crystal	space group	case	functional	remark	calculated bandgap energy [eV]	measured
Cr3Ge2W3	R32, #155	on the lattice of V3Cr3Ge2	HSE06	-	0.00	-
Ca2MgNi4Al3	P-4m2	-	HSE06	-	0.00	-
Br2NaO4P3	Amm2, #38	-	HSE06	-	1.43	-
SiC	P-4m2	+1% biaxial strain in the (001) plane	M06-SX	-	0.00	unstrained SiC (α, P63mc): band gap 3.03 eV
BiCa2O6Sc	R-3, #148	-	HSE06	-	4.02	-
Al2Mg2S3Te2	P-3m1, #164	-	HSE06+D3	-	3.04	-
Cs2NaYbI6	Fm-3m	-	HSE06	doubtful: two programs disagree under PBEsol; 4f levels left out	4.44	-
CdCN2 (cadmium cyanamide)	R-3m, #166	-	r2SCAN	-	2.77	-
Cd5ZnS3Se3	P3m1	-2.25% biaxial strain in the (10-10) plane	HSE06@PBE	-	1.51	-
Cu2InPd4Y	R-3m, #166	-	r2SCAN	-	0.00	-
Cd2CuGaS4	I-42m, #121	-	LDA	-	0.50	-
Fe4GaIr2Sn	P-4m2, #115	on the lattice of Fe4Ir2GaGe	LAK	-	0.00	-
Au2BaGe	P63/mmc, #194	on the lattice of BaNi2Ge	HISS	-	0.00	-
SnTeS4	P1	-	HSE06+D3	-	1.84	-
CaO8Rb2Se2	R-3m, #166	-1.5% biaxial strain in the (0001) plane	DSH	-	8.62	-
Li2MgNa2Te4Zn	Cm, #8	+3.6% uniaxial strain along [010], other dimensions held	PBE0	-	2.51	-